- NaLiGeO3 (space group Cc, monoclinic): HSE06 calculated smallest direct gap 5.40 eV
- BaHg2F6 (space group P-6, hexagonal): HSE06 calculated smallest direct gap 4.12 eV
- La2TaSbO8 (space group P2, monoclinic): HSE06 calculated smallest direct gap 5.10 eV, mass density 7.06 g/cm3, energy relative to competing phases 27 meV/atom
- ordered Hf0.5Zr0.5Br2 (space group Pmn2_1, orthorhombic): HSE06 calculated smallest direct gap 1.07 eV